Calculations on the H-elimination step cyclo[C(CH₃)CH₂CH₂CH₂CH]* → cyclo[C(CH₃)CH₂CH₂CHCH]* + H* on an Ir(211) slab with rev-vdW-DF2 (remark: not checked against measurements) yield a ΔrE for separately adsorbed species of -0.64 eV.